Computed values

cubic Zr<sub>3</sub>MoN<sub>4</sub> (Pm-3m), (100)-oriented surface by DFT-r2SCAN → surface energy 1.52 J/m2
hexagonal La<sub>3</sub>TaS<sub>7</sub> (P6<sub>3</sub>), (10-10)-oriented surface by DFT-r2SCAN → surface energy 0.41 J/m2
orthorhombic Sc<sub>2</sub>Zr<sub>3</sub>In<sub>10</sub>Pb<sub>5</sub> (F222), (051)-oriented surface by DFT-r2SCAN → surface energy 0.64 J/m2
orthorhombic OsInGa (Fdd2), (100)-oriented surface by r2SCAN+rVV10 → surface energy 1.64 J/m2
monoclinic lithium hafnate (Li<sub>2</sub>HfO<sub>3</sub>) (C2/c), (110)-oriented surface by DFT-r2SCAN → surface energy 1.04 J/m2
tetragonal MgNiGa (P4/nmm), (001)-oriented surface, spin polarization neglected by DFT-PBEsol → surface energy 0.73 J/m2
rhombohedral NaTbS<sub>2</sub> (R-3m), (0001)-oriented surface by DFT-r2SCAN → surface energy 0.56 J/m2
monoclinic Ta<sub>35</sub>MoN<sub>18</sub> (Cm), (11-1)-oriented surface by DFT-r2SCAN → surface energy 2.96 J/m2
Ga6AlAs4Te4 (F-43m), (331) surface by r2SCAN+rVV10 → surface energy 0.59 J/m2
cubic MnCo<sub>10</sub>B<sub>3</sub> (Fm-3m), (100)-oriented surface by DFT-r2SCAN → surface energy 2.59 J/m2
cubic IrSbTe (P2<sub>1</sub>3), (210)-oriented surface by r2SCAN+rVV10 (remark: may be polar) → surface energy 1.60 J/m2
hexagonal ScTaN<sub>2</sub> (P6<sub>3</sub>/mmc), (10-11)-oriented surface by DFT-r2SCAN → surface energy 2.56 J/m2
tetragonal RbNaSr<sub>3</sub>Ir<sub>8</sub>Si<sub>8</sub> (I4mm), (001)-oriented surface by r2SCAN+rVV10 → surface energy 0.20 J/m2
rhombohedral Cs<sub>3</sub>B<sub>2</sub>C<sub>6</sub> (R-3m), (0001)-oriented surface by r2SCAN+rVV10 → surface energy 0.10 J/m2
cubic Ru<sub>2</sub>VIn (Fm-3m), (331)-oriented surface by r2SCAN+rVV10 → surface energy 2.65 J/m2
Rb3AlO3 (P21/c), (010) surface by DFT-r2SCAN → surface energy 0.25 J/m2
monoclinic HfWSe<sub>4</sub>Cl<sub>2</sub> (C2), (001)-oriented surface by r2SCAN+rVV10 → surface energy 0.14 J/m2
rhombohedral Ta<sub>9</sub>C<sub>2</sub>N<sub>7</sub> (R-3m), (01-18)-oriented surface by DFT-r2SCAN → surface energy 2.74 J/m2
orthorhombic PdAl<sub>3</sub> (Cmcm), (010)-oriented surface by DFT-r2SCAN → surface energy 1.12 J/m2
tetragonal ZnAu<sub>2</sub>SiSe<sub>4</sub> (I-4), (211)-oriented surface by DFT-r2SCAN (remark: perhaps lowered by a distortion) → surface energy 0.17 J/m2
orthorhombic Zn<sub>3</sub>CoSe<sub>4</sub> (Pmc2<sub>1</sub>), (160)-oriented surface by DFT-r2SCAN → surface energy 0.44 J/m2
Cu2HfI6 (P21/c), (110) surface by r2SCAN+rVV10 → surface energy 0.17 J/m2
monoclinic Ni<sub>3</sub>IrGe<sub>4</sub> (Pm), (111)-oriented surface, spin polarization neglected by r2SCAN+rVV10 → surface energy 1.76 J/m2
monoclinic silver zinc tin sulfide (Ag<sub>2</sub>ZnSnS<sub>4</sub>) (Pm), (110)-oriented surface by r2SCAN+rVV10 → surface energy 0.56 J/m2
cubic Zr<sub>2</sub>N (Fd-3m), (311)-oriented surface by DFT-r2SCAN → surface energy 1.99 J/m2
trigonal InGa<sub>3</sub>Se<sub>5</sub> (P3m1), (11-23)-oriented surface by r2SCAN+rVV10 → surface energy 0.62 J/m2
tetragonal Ti<sub>2</sub>RuPd<sub>2</sub> (I4/mmm), (107)-oriented surface by DFT-r2SCAN → surface energy 2.09 J/m2
trigonal copper(I) sulfide (Cu<sub>2</sub>S) (P-31c), (10-11)-oriented surface by DFT-r2SCAN (remark: perhaps lowered by a distortion) → surface energy 0.07 J/m2
hexagonal La2O3 (P-3m1), (01-11) surface by r2SCAN+rVV10 → surface energy 0.93 J/m2
hexagonal Mg<sub>3</sub>BeGa<sub>5</sub> (P-62m), (20-21)-oriented surface by DFT-r2SCAN → surface energy 0.84 J/m2
Ge2TeSe (R3m), (11-20) surface by DFT-r2SCAN → surface energy 0.33 J/m2
orthorhombic Y<sub>2</sub>CdSe<sub>4</sub> (Cmc2<sub>1</sub>), (010)-oriented surface by r2SCAN+rVV10 → surface energy 0.80 J/m2